Simulation summary

1. TaVMoRu in P4mm, W at the Mo position (W(Mo)), 1/8 substitution: SOGGA (remark: doubtful: it includes the strain energy of another functional's geometry) ΔE_sub 0.17 eV
2. Rb₅SrK₂Zn₄Ge₄ in P1, intermediate defect pair: r²SCAN+rVV10 (remark: doubtful: the reference from which the result counts may be unsound) pair association energy (negative favors association) -0.281 eV
3. Ga₂NAs in R3m, (11-20) surface, 3.6 Å slab: WC ionisation energy 5.38 eV
4. IrPd2Te6 in P-31m: MACE-MPA-0 (machine-learned potential) cell volume per atom 25.8 Å3/atom
5. TeSeF in P-1, sheet, N = 2 layers: LDA (remark: doubtful) workfunction 5.71 eV
6. Sn₂Ge₂S₃Se₅ in Pm, sheet, N = 2 layers: rVV10 (remark: doubtful) ionisation energy 6.19 eV
7. PtNi₅GeSi₅ in Pm, neutral Pt-on-Ni antisite defect (PtNi) (next to 1 Ge and 5 Si), supercell size: 24 atoms, reference: pure elements: HSE06 (remark: doubtful: it includes the strain energy of another functional's geometry) formation energy E_f -0.44 eV
8. CaIn2Bi in P4/mmm, neutral Ca-on-Bi antisite, 32-atom cell, from the pure elements: PET-OMat-S (machine-learned potential) formation energy E_f 0.66 eV
9. BaSr2Zn3O6 in C2: HSE06 θ_D^el 344.4 K
10. LaPd₈In₂ in P-1, (010) surface, 12.3 Å slab: PET-OMat-S (machine-learned potential) surface formation energy 1.10 J m⁻²
11. KRhTe2 in R3m, (11-20) surface, 10.2 Å film: r2SCAN electron affinity (EA) 3.52 eV
12. Y₈CTe₄Se₃ in R-3m, neutral C-on-Se antisite defect (CSe), supercell size: 32 atoms, reference: pure elements: HSE06 (remark: doubtful: it includes the strain energy of another functional's geometry) formation energy E_f 2.78 eV
13. CoPd in P3m1: r2SCAN largest atomic spin magnetic moment 2.175 μB [measured: CoPd (phase not stated): ordered moment 1.97 μB (for Co, neutron diffraction)]
14. Sr₂Rh₂GeSi in P4mm, Ca at the Sr position (CaSr) (next to 4 Rh and 4 Si), 1/8 substitution: PBEsol electronic density of states near the Fermi level (within about 0.4 eV) 0.520 states/eV per atom
15. SbSe₂ in C2/m, sheet, layer number N = 1: r²SCAN+D4 electron affinity (EA) 3.91 eV
16. CaBi₂S₄ in R-3m, sheet, layer number N = 1: HISS ionisation energy 7.31 eV
17. Ti₂ZnAl₃ in P2/m: PBEsol+DMFT theoretical band gap 0.00 eV
18. BeHgS2 in R3m, neutral Hg interstitial, 28-atom cell: r2SCAN maximum host-atom displacement 1.741 Å
19. Mo₃S₂Se₄, As at the S position (AsS) (site 2 of 2) in a sheet, 16.7% As doping: HISS theoretical maximum bandgap in the neighbourhood of the Fermi energy 1.333 eV, theoretical gap between the highest occupied and lowest unoccupied levels 0.508 eV, net magnetic moment of the simulation cell (spin only) 1 μB, largest atomic spin magnetic moment 0.203 μB
20. Fe₂Pt₂PdNi₂ in C2/m: PBEsol cell volume per atom 12.8 Å3/atom
21. Mg2SeI2, sheet: PBEsol ionisation energy 6.12 eV
22. ScHfAu₄ in P4/mmm, (110) surface, 5.0 Å slab: r2SCAN electronic density of states near the Fermi level (within about 0.2 eV) 0.643 states/eV per atom
23. HfPt₇ in I4/mmm, (100) surface, 9.9 Å slab: PBEsol electronic density of states near the Fermi level (within about 0.2 eV) 0.894 states/eV per atom
24. InGa₃S₄ in R3m, Sn at the Ga position (SnGa) (site 1 of 3), 1/12 substitution: LDA (remark: doubtful) net magnetic moment of the simulation cell (spin only) 0.399 μB, largest atomic spin magnetic moment 0.050 μB
25. BaLa2Co in P-3m1, (11-20) surface, 8.1 Å film: r2SCAN mean distance to the closest neighbouring atom 2.913 Å, slab thickness between the outermost nuclei 7.453 Å, smallest interatomic separation 2.470 Å
26. Ti4O5 in I4/m, C substituting for O (5-fold site), 20% C: LDA electronic density of states near the Fermi level (within about 0.4 eV) 0.351 states/eV per atom
27. HfZrPd₄In₂ in P-6m2, (11-20) surface, 8.9 Å slab: PBEsol surface formation energy 1.59 J m⁻²
28. Ca₃WN₃ in P6₃/m, (0001) surface, 10.0 Å slab: PBEsol mean distance to the closest neighbouring atom 2.070 Å, slab thickness between the outermost nuclei 7.686 Å, smallest interatomic separation 1.855 Å
29. V3Cu2 in Fmmm: PBEsol (remark: doubtful: it relaxed to a cell whose proportions differ from the given one's by over 8%) cell volume per atom 12.4 Å3/atom
30. CuNiO2 in C2/m: r²SCAN+SOC (remark: doubtful) largest atomic spin magnetic moment 1.528 μB, largest magnitude of the atomic orbital moment μ_L 0.075 μB
31. Cs₂Rb₂AsI in Cm: PBEsol cell volume per atom 53.6 Å3/atom
32. BaSc₂Te₄ in Cmcm, Zr at the Sc position (ZrSc), 1/8 substitution: HSE06 theoretical maximum bandgap in the neighbourhood of the Fermi energy 0.504 eV, theoretical gap between the highest occupied and lowest unoccupied levels 0.000 eV